Q: What does rev-vdW-DF2 give for a single Ni_Sc defect 4.8 Å beneath the Sc-terminated ScSi(010) surface (axes c < a < b)?
A: The perpendicular height of nickel measured from the outermost atoms of the clean surface is -4.59 Å, the Ni displacement from the ideal lattice site is 0.76 Å, the nearest Ni–Si separation is 2.37 Å, the Bader effective charge of Ni is -0.34 e and the maximum atomic displacement d_max in the host is 0.22 Å.

Q: What does rev-vdW-DF2 give for one Ni_Ti substitutional defect at 4.2 Å depth under the TiN(100) surface?
A: The perpendicular height of nickel measured from the outermost atoms of the clean surface is -4.57 Å, the Ni displacement from the ideal lattice site is 0.48 Å, the nearest Ni–N separation is 1.93 Å, the nearest Ni–Ti separation is 2.61 Å, the Bader effective charge of Ni is 0.59 e and the maximum atomic displacement d_max in the host is 0.14 Å.